According to mBEEF, alpha-cristobalite SiO2 [P41212] (+4.5% shear strain between [001] and [100]) has a direction-averaged hole mass mh (harmonic mean) of 2.099 m_e, an elastic strain energy of 7.215 meV atom⁻¹ and a τ_shear of 3.229 GPa.